Computed values

HSE06 + transition-state theory with r2SCAN prefactors predicts that V_O in a-In-Ga-O (In:Ga = 1:5) (180-atom sample no. 7) (remark: a learned potential made the glass; not checked against measurements) has a log D (base 10, D in cm²/s) for the +2 charge state at 100 °C of -19.1 and a log D (base 10, D in cm²/s) for the +2 charge state at 200 °C of -15.7.